Simulation summary

| crystal | symmetry | theory | calculated band gap [eV] | observed |
|---|---|---|---|---|
| O4SiZn2 | R-3 | HSE06 | 4.76 | band gap = 5.4 eV (willemite) |